tetragonal BiTi2Sc2Sb in I4mm by r2SCAN meta-GGA → density of states within about 0.4 eV of the Fermi energy 1.054 states/eV per atom
orthorhombic Ag4CuRh4 in Imm2 by r2SCAN meta-GGA → density of states within about 0.4 eV of the Fermi energy 1.158 states/eV per atom, mixing energy relative to Rh4Cu5 and Rh4Ag5 in the I4/mmm structure 22.61 meV atom⁻¹
HfZrAu2Ge4 in P4mm by r2SCAN meta-GGA → density of states within about 0.4 eV of the Fermi energy 0.399 states/eV per atom
B20 NiSi, hafnium substituting for nickel, 1 in every 16 substituted by r2SCAN meta-GGA → density of states within about 0.4 eV of the Fermi energy 0.316 states/eV per atom
tetragonal ZnAu2Pt in I-4m2 by HSEsol → density of states within about 0.4 eV of the Fermi energy 0.212 states/eV per atom
AgCoTe2 in R-3m by r2SCAN meta-GGA → density of states within about 0.4 eV of the Fermi energy 0.351 states/eV per atom
rhombohedral RhNiF6 in R-3, platinum substituting for nickel, 1 in every 4 substituted by GGA-PBEsol → density of states within about 0.4 eV of the Fermi energy 0.604 states/eV per atom, spin polarization near EF -26.89 %, net spin magnetic moment per cell 7.912 μB, largest local spin magnetic moment μ_spin 1.722 μB
CaLa9Y2 in P4/mmm, neutral Ca interstitial, 24-atom cell by r2SCAN+SOC → density of states within about 0.4 eV of the Fermi energy 1.199 states/eV per atom